Calculated properties

baddeleyite-type HfO2, niobium-zirconium pair (Nb_Hf–Zr_Hf), charge 0, spin 1/2, about C1 symmetry, nucleus: Hf with 7 O at 2.05 to 2.25 Å, 3.45 Å from the atom with the most spin | HSE06 (remark: hardly checked against measurements for such a metal; the isotropic part lacks core polarization) | isotropic hyperfine coupling constant of ¹⁷⁷Hf: 7.06 MHz | axial part (A∥ − A_iso)/2 of the ¹⁷⁷Hf hyperfine tensor: -0.17 MHz
HCOOH adsorbed on Si(111), with one Cl on each top Si atom, coverage 0.87 per nm², intact | rev-vdW-DF2//r2SCAN+rVV10 (remark: not checked against measurements) | energy of adsorption, negative when adsorption is favorable: -0.18 eV
beta-Ga2O3, lithium at the gallium position, charge -1, spin 1/2, on the Ga site with 4 O at a mean 1.84 Å, about Cs symmetry, nucleus: Ga with 4 O at 1.83 to 1.86 Å, 4.27 Å from the atom with the most spin | HSE06 | ⁶⁹Ga nuclear quadrupole coupling eQV_zz/h: 15.7 MHz | EFG asymmetry parameter η: 0.76 | Voronoi atomic spin population ρ: -0.001 electrons
monoclinic ZrO2 (P21/c), F on O's site next to Ti on Zr's site, charge 0, spin 1/2, on the O site with 3 Zr at a mean 2.09 Å, about C1 symmetry, nucleus: O with 1 Ti at 2.03 Å and 2 Zr at 2.05 to 2.11 Å, 2.03 Å from the atom with the most spin | HSE06 | smallest-magnitude principal value of the ¹⁷O hyperfine tensor: -0.29 MHz | oxygen-17 hyperfine interaction tensor eigenvalue with the middle absolute value: 5.32 MHz | oxygen-17 hyperfine interaction tensor eigenvalue farthest from zero: 6.77 MHz | core-polarisation term of the isotropic ¹⁷O HFCC: 0.09 MHz
the reaction Mo((CH3)3CN)2(N(CH3)2)2* → Mo((CH3)3CN)2(CH3NCH2)(N(CH3)2)* + H* on Mo(321) precovered with 1.8 (CH3)3CN per nm², 1.67 nm² cell | rev-vdW-DF2 | TS C···H distance (bond cleavage): 1.53 Å | imaginary frequency of the transition state (magnitude, rigid slab): 1044 cm-1 | net Bader charge of the adsorbate at the transition state: -1.89 e | ZPE(TS) − ZPE(reactant state): -0.27 eV
single Mo adatom on the Cu_0.75Pb_0.25 top layer of Cu(100) | RPBE (remark: not checked against measurements; the adatom is metastable, as it's lower once it enters or rearranges the surface; it may sink or react before it hops; functionals disagree on its spin; the added element's arrangement is assumed) | surface exchange barrier: 0.005 eV
H2O + Al(NH2)2(NH3)(NHAl(NH2)2(NH3)) → Al(OH)(NH2)2(NH3) + Al(NH2)3(NH3) (in water), undissociated molecules at 1 mol/L in pure water, no explicit solvent | r2SCAN-D4/SMD//B3LYP-D4 (remark: checked against only a few measurements) | reaction Gibbs energy ΔrG at 25 °C: -48.8 kJ mol⁻¹
polar o-ZrO2 with 6.25% of the cations replaced by La and 1.56% of the O sites left vacant as compensation, (001) film at 0% biaxial strain, one quasi-random Zr30La2O63 cell, uniform polarization reversal with oxygen crossing the cation planes, through Pbcm | HSE06 on r2SCAN+rVV10 geometries (remark: not checked against measurements) | polarisation switching barrier: 155.7 meV per formula unit
amorphous In-Ga-Zn oxide (In:Ga:Zn = 1:1:4), O atom (bonded to 1 In and 3 Zn at 1.87 to 2.24 Å), defect-free, quenched sample 5 | LAK on r2SCAN geometries (remark: such values missed their lab check; a learned potential made the glass; the sign means little, as η is near 1) | ¹⁷O QCC (C_Q): -1.92 MHz
AlH(CH3)2* → Al(CH3)2* + H* on NiAl(110) (Al/Ni-terminated) with 3.0 nm⁻² of preadsorbed N,N'-dimethylacetamidinate, 1.64 nm² cell, Me-amd: N,N'-dimethylacetamidinate | harmonic transition-state theory on optB88-vdW//rev-vdW-DF2 (remark: the same calculation in rev-vdW-DF2 missed its lab check on clean surfaces' barriers) | log10 of the rate constant of the forward reaction in s⁻¹ at 200 °C: 12.8 | log10 of the rate constant of the forward reaction in s⁻¹ at 300 °C: 12.8 | log10 of the rate constant of the forward reaction in s⁻¹ at 400 °C: 12.8 | common logarithm of the rate constant of the back reaction in s⁻¹ per site, at 300 °C and unit coverages: 7.9 | log10 of the probability of reaction per impinging gas molecule at 300 °C, provided the layer does not block it: 0.0
hydroxylated alpha-Al2O3 (0001) carrying 15.3 × 10¹⁴ bridging OH/cm², band of the O-H stretch of hydrogen-bonded OH bonded to two Al (the higher in wavenumber of 2 such; one mode per cell) at the reacting site before the step O-H* + O-HfCl3* → (O)2HfCl2* + HCl (earlier: HfCl4 binds at O-H and loses Cl as HCl), 1.4 nm² cell | r2SCAN+rVV10 (remark: such values missed their lab check in r2SCAN+rVV10) | harmonic frequency ω: 3709 cm-1 | harmonic wavenumber with deuterium substituted for hydrogen: 2701 cm-1
amorphous SiO2 on amorphous InGaZnO4 (model 2), Zn atom (bonded to 4 O at 1.84 to 2.14 Å; 3.5 Å from the defect's centre; 1.6 Å into the amorphous InGaZnO4 from the interface) at an O vacancy with added H (charge +1; 0.1 Å into the amorphous SiO2 from the interface) in a stack | HSE06 ΔSCF (remark: atoms' shifts narrowly missed their lab check; one small model of the interface; includes a wider rearrangement of the stack) | Zn 2p chemical shift relative to the same atom in the absence of the defect: 0.46 eV
bare Si0.5Ge0.5(100), with buckled dimers (p(2×2)), C atom (in CH3; bonded to 3 H, and to Si of the surface) of reacted InMe3 (split into CH3In (on Ge and Si), CH3 (on Ge) and CH3 (on Si)), coverage 0.82 per nm² | PBEsol ΔSCF on r2SCAN+rVV10 geometries (remark: not checked against measurements; one random arrangement of the alloy; other products may be lower) | C 1s BE shift relative to C coordinated to 3 H and one In in trimethylindium (TMI) vapor: -0.60 eV
In-Zn-O in the amorphous phase (In:Zn at. ratio 1:5), O atom (bonded to 4 Zn at 1.93 to 2.09 Å), defect-free, quenched sample 5 | LAK on r2SCAN geometries (remark: such values missed their lab check; a learned potential made the glass) | ¹⁷O QCC (C_Q): -2.45 MHz
anatase TiO2, nickel at the titanium position, net spin 0 μB at charge 0 and 1 μB at charge -1 | HISS (remark: the same atoms are lower as another defect; such values missed their lab check) | emission FWHM at 0 K for electron capture in charge state 0: 0.65 eV
Sn in place of one Ti atom 3.8 Å below the Si/Ti-terminated Ti5Si3(0001) surface | rev-vdW-DF2 (remark: this method missed its lab check on pure metals) | formation energy of substitutional Sn on the Ti site (relative to bulk solid α-Sn and Ti): 2.72 eV
amorphous In-Ga-Zn oxide (In:Ga:Zn = 2:1:2), Zn atom (bonded to 4 O; 3.48 Å from the defect) at an O vacancy (charge +2; the missing O was bonded to 2 In and 1 Zn; nearest metals In at 1.7 Å, In at 2.4 Å, Zn at 2.8 Å, Ga at 3.1 Å and Zn at 3.5 Å) | r2SCAN (remark: such values missed their lab check; a learned potential made the glass) | ⁶⁷Zn NQCC (C_Q): -14.0 MHz | EFG asymmetry parameter η: 0.77
layered hexagonal (held flat) AlN with Zr on 6.25% of the cation sites and compensating vacancies on 2.08% of the cation sites, clamped to the wurtzite phase's (0001) plane at -3% biaxial strain, one quasi-random Al44Zr3N48 cell | LDA (remark: not checked against measurements) | lattice constant a: 3.040 Å | cell parameter c: 4.577 Å
a-SiO2 surface at a coverage of 4.1 OH/nm², band of the Si-O stretch of OH bonded to Si (the lower in wavenumber of 2 such; 2 modes per cell) at the reacting site after the step O-H* + Si(nPr)(OMe)3 → O-Si(OMe)3* + C3H8, 1.5 nm² cell | rev-vdW-DF2 (remark: one small patch, and a learned potential made the glass; the product may have lower forms) | bond length averaged over the stretching bonds: 1.637 Å
polar orthorhombic (Pca21) HfO2 with Y on 12.5% of the cation sites and compensating vacancies on 3.12% of the O sites, (001) film at -2% biaxial strain, one quasi-random Hf28Y4O62 cell, uniform polarization reversal with oxygen crossing the cation planes, through Pbcm | r2SCAN+rVV10 (remark: this method missed its lab check; real films switch at far lower fields) | theoretical intrinsic coercivity from the steepest slope of the polarization-reversal path, forward: 22.1 MV/cm | ideal coercive field from the steepest point of the switching energy profile, backward: 18.3 MV/cm
aqueous conversion of [Co(C6H4O7)(H2O)3]⁻ (octahedral, singlet, ligand bound by 1 alcohol O and 2 carboxyl O) to [Co(C6H5O7)(OH)(H2O)2]⁻ (octahedral, quintet, ligand bound by 1 alcohol O and 2 carboxyl O, protonated at carboxyl O), balanced by liquid water; ligand, in any protonation state: citrate | LC-ωPBE-D3(BJ)/SMD//B3LYP-D4 with no outer waters (remark: not checked against measurements) | Gibbs energy change under standard-state conditions at 25 °C: 31.2 kJ mol⁻¹
In-Ga-O in the amorphous phase (In:Ga at. ratio 1:2), In atom (bonded to 5 O; 3.76 Å from the defect) at an O vacancy holding one H (charge -1; as H on metal; the missing O was bonded to 3 In and 1 Ga; nearest metals Ga at 1.8 Å, In at 2.2 Å, In at 2.4 Å, In at 2.7 Å and Ga at 2.8 Å) | HSE06 on r2SCAN geometries (remark: such values missed their lab check, which had only other elements; a learned potential made the glass; metals trap two of the electrons, and in HSE06 such forms are almost never as stable as charge +1; includes a lasting rearrangement of the glass) | ¹¹⁵In nuclear quadrupole coupling constant (C_Q): -244 MHz
CH2CHCHCCH2* → CH2CCHCCH2* + H* step on the (001) face of Al/Cu-terminated η2-CuAl, indexed with b < c < a | r2SCAN+rVV10//rev-vdW-DF2 (remark: not checked against measurements) | ΔE_rxn (species adsorbed separately): 0.84 eV
a-In-Ti-O (In:Ti = 5:1) containing an H_i defect, mean over sites | r2SCAN + transition-state theory (remark: a learned potential made the glass; not checked against measurements; only 5 of 18 sites gave a value) | log10 hopping rate [s⁻¹], metal-bound H to OH, lowest-Ea hop, charge state -1, 100 °C: 3.5 | log10 hopping rate [s⁻¹], metal-bound H to OH, lowest-Ea hop, charge state -1, 250 °C: 6.3 | log10 hopping rate [s⁻¹], metal-bound H to OH, lowest-Ea hop, charge state -1, 400 °C: 7.9
transition state of the gas-phase protolysis Pt(CH3O)(MeCp)(CH3)2 + CH3OH → Pt(CH3O)2(MeCp)(CH3) + CH4, singlet path | ωB97X-D3(BJ) | r_Pt–C (breaking bond): 2.28 Å | MBO of the breaking Pt–C bond: 0.53 | r_H–O (breaking bond): 1.40 Å | MBO of the breaking H–O bond: 0.29 | Pt···O separation in the nascent bond: 2.13 Å | BO_Mayer(Pt–O) of the forming bond: 0.41
perovskite (SrTiO3)_8 containing 4 Sr-site Ca and 4 Ti-site Zr, one quasi-random cell, stress-free, space group P1, pseudocubic axes a ≤ b ≤ c, single domain at 0 K and fixed strain | PBEsol (remark: the same calculation in r2SCAN+rVV10 missed its lab check; the perovskite cell's tilts and polarity may come from its cation order; the cell is polar, so this may be a frozen ferroelectric's response; omits the quantum motion that keeps real SrTiO3 non-polar) | mean static dielectric constant ε0: 66.2 | εs along a: 84.5 | zero-frequency dielectric constant for E ∥ b: 57.7 | total (ionic + electronic) dielectric constant in the c direction: 56.3
thermal ALD of TaSi2 on Si-terminated TaSi2(10-12) from TaH3Cp2, then SiH3N(CH3)2, doses: 10 Pa for 2 s then 100 Pa for 10 s, with 5 s purges | a mean-field microkinetic model on rev-vdW-DF2 (worse than guessing on published processes) (remark: this model missed its lab check; the model has no sink for the precursor's carbon, so any that stays limits growth; saturation is unsure, as dense layers rebuild the surface; no growth of TaSi2, with solid SiC favoured; that may be false, as this functional puts deposition too far uphill) | net Si deposition per ALD cycle at 400 °C: 0.00 atoms/nm² | net Ta deposition per ALD cycle at 400 °C: 0.00 atoms/nm²
shorted metal-ferroelectric-metal structure of Pca2_1 Hf0.5Zr0.5O2(111) with Ru(0001) as top and bottom electrodes, 6 cation planes thick, ordered alloy, hcp Ru strained to fit the film, abrupt single-domain model, polarization counted from cubic fluorite, with Mo in place of the metal of the electrode's first plane at its top interface | TASK on r2SCAN+rVV10 geometries (remark: not checked against measurements) | ferroelectric modulation of the two-interface mean electron barrier (P↑ minus P↓): -0.09 eV
surface-hydroxylated bixbyite-structured In2O3(111) bearing 3.4 bridge-bonded OH per nm², O atom (in C2H3O2; bonded to C, and to In of the surface; one of 2 alike) of the adsorbed product of the step OH* + AcOH → OAc* + H2O, coverage 0.56 per nm² | PBEsol ΔSCF on r2SCAN+rVV10 geometries (remark: the product may have lower forms) | binding energy Eb of the oxygen 1s level with respect to the vacuum level of the surface without adsorbates (calibrated to one measured line): 536.18 eV | O 1s core-level shift with respect to the substrate line: 2.12 eV
clean wurtzite ZnO(10-10), surface Zn atom (bonded to H and 3 O; level with the adsorbate-free surface's top heavy atom) beside reacted Si2H6 (split into H4Si2 (on O and Zn) and 2 × H (on Zn)), coverage 0.75 per nm² | r2SCAN ΔSCF on r2SCAN+rVV10 geometries (remark: its lab check passed, but had no case like this; other products may be lower) | Zn 2p3/2 core-level shift with respect to the substrate line: 0.34 eV | initial-state contribution to the substrate-referenced zinc 2p3/2 binding-energy shift: 0.46 eV | final-state relaxation term in BE(Zn 2p3/2) − BE(substrate Zn 2p3/2): -0.12 eV
reaction Al(CH3CH(CH2)CH3)(N(CH3)2)* → Al(CH3CH(CH2)CH3)* + N(CH3)2* on Al-terminated D023-ZrAl3(110) | optB88-vdW//rev-vdW-DF2 (remark: this method puts whole depositions too far uphill) | ΔE_rxn (species adsorbed separately): 0.03 eV
Hf0.5Zr0.5O2 in the tetragonal P42/nmc phase with 12.5% lanthanum and 6.25% molybdenum substitution on the cation sublattice, stress-free, one quasi-random Hf13Zr13La4Mo2O64 cell | r2SCAN+rVV10 (remark: this method missed its lab check; the tetragonal cell is distorted, and is tetragonal only on average) | relative energy (polar Pca2_1 phase = 0): -22.0 meV per formula unit